DFT results

Q: What does r²SCAN+D3(BJ) give for ordered Al$_{0.75}$Ga$_{1.25}$SiO$_{5}$ in P1, #1 (remark: doubtful: it includes the strain energy of another functional's geometry)?
A: The energy relative to the composition-weighted average of Al$_{2}$SiO$_{5}$ and Ga$_{2}$SiO$_{5}$ in their Pnnm forms is 4.427 meV per atom.